tetragonal ordered Na$_{1.5}$Li$_{0.5}$Se (space group P$\bar{4}$m2, tetragonal) | BEEF-vdW (remark: doubtful) | hole effective mass m$_{h}$* harmonically averaged over directions: 0.797 mₑ
orthorhombic TaIr (space group Pnma, orthorhombic) | PET-OMat-S (machine-learned potential) | lowest optical phonon frequency at Γ (imaginary shown as negative): 86.23 cm⁻¹
monoclinic Rb$_{2}$OsO$_{2}$F$_{4}$ (space group C2/m, monoclinic), applied [010]–[100] shear of +1.5% | DFT (r2SCAN) | strain energy: 0.193 meV atom⁻¹ | shear component of the stress tensor: 0.252 GPa
tetragonal BeHgGeTe$_{4}$ (space group I$\bar{4}$, tetragonal) | hybrid DFT (HSE06) | calculated band gap: 0.9 eV
Hf2NbRh6Zn3 (space group Immm), -2.25% uniaxial strain along [010] | DFT-LDA | density of electronic states g(E) within roughly 0.4 eV on either side of the Fermi level: 0.461 states/eV per atom
hexagonal MoAs$_{2}$ (space group P6$_{3}$/mmc, hexagonal), same cell size and shape as CrAs$_{2}$ | hybrid DFT (HSE06) | lowest optical phonon frequency at Γ (imaginary shown as negative): 50.04 cm⁻¹
monoclinic SrPdO$_{3}$ (space group C2/m, monoclinic) | DFT (PBEsol) | average volume per atom: 13 Å³/atom
H5NI2 (space group Imm2) | DFT-LDA | modulus of rigidity (Hill average): 5.65 GPa | VRH Young's modulus: 15.10 GPa | Poisson's ratio (Hill): 0.336